Calculated properties

dirubidium chromium tetrachloride(1 0 0) surface [I4/mmm], thickness t = 5.0 Å; r²SCAN+rVV10; largest single-site spin moment (m_max): 3.577 μ_B
Co3Si2 [P-3m1], Al substituting for Si, 1 in 12; r2SCAN; electronic density of states near the Fermi level (within about 0.4 eV): 0.477 states/eV per atom